crystal & symmetry & case & theory & remark & result \\
\hline
monoclinic Zn3BeSeTe3(010) & Cm, no. 8 & 10.3 Å film & HSE06 & - & average distance from each atom to its closest neighbor 2.442 Å; film thickness measured between the outermost atomic centers 9.026 Å; shortest interatomic distance d_min 2.151 Å \\
tetragonal AuV8(101) & I4/mmm, no. 139 & 11.6 Å film & HSE06 & doubtful: it includes the strain energy of another functional's geometry & specific surface energy 2.6 J m-2 \\
MgScCo4B4 & P4/mmm & neutral Co-on-B antisite (site 2 of 2), 40-atom cell, from the pure elements & r2SCAN+rVV10 & - & E_form 2.7 eV \\
monoclinic Zn5Au6Mg & C2/m, no. 12 & neutral Zn vacancy defect (site 3 of 3), 24-atom cell & HSE06 & doubtful & density of states N(E) averaged over approximately E_F ± 0.4 eV 0.210 states/eV per atom \\